Calculated properties

[r²SCAN-D4//ωB97X-D3(BJ)] Ir(CH2CHCH2)(CO)3 + SiH4 → Ir(SiH3)(CO)3 + CH3CHCH2 (silylation, gas phase) (remark: not checked against measurements; part of the path wasn't followed, so the barrier may be higher; one step's saddle wasn't found in DFT): 298 K enthalpy of the transition structure for elementary step 2 of 2 on the singlet PES relative to infinitely separated reactants = 55.9 kJ mol⁻¹